First-principles data

formula  space group  system  functional  remark  result
monoclinic Na$_2$PdF$_5$  C2/m, no. 12  start: r²SCAN  G0W0 from r²SCAN  -  G₀W₀(r²SCAN) bandgap 2.22 eV; smallest direct QP gap between same-spin bands from single-shot GW on r2SCAN 2.26 eV; spin splitting of the conduction band edge (r2SCAN+G0W0) 0.00 eV; valence band edge spin splitting (G0W0 on r2SCAN) 0.00 eV
orthorhombic TiO(SO$_4$)  Pnma, no. 62  -  DFT-HSE06  -  computed direct band gap 3.71 eV
(103) tetragonal Ce$_2$SnO$_2$ surface  I4/mmm, no. 139  -  DFT-r2SCAN  -  surface formation energy 0.75 J/m2
(0001) hexagonal Ba$_5$Sb$_3$ surface  P6$_3$/mcm, no. 193  -  DFT-r2SCAN  may be polar  surface formation energy 0.46 J/m2
(20$\bar{2}$5) rhombohedral AgAsF$_6$ surface  R$\bar{3}$, no. 148  -  r²SCAN+rVV10  a learned potential puts a cut that couldn't be used 0.35 J/m² lower  electron affinity at the semilocal level 4.48 eV; ionization potential (semilocal DFT) 7.26 eV
cubic PtSnS  P2$_1$3, no. 198  -  r²SCAN+rVV10  -  shear modulus G 68 GPa; tensile modulus 174 GPa
tetragonal Sm$_2$O$_2$Te  I4/mmm, no. 139  -  r²SCAN+rVV10  -  shear modulus G 44 GPa; tensile modulus 112 GPa
CdAl2GeN4  I-42m  -  DFT-r2SCAN  -  heat of formation -0.81 eV per atom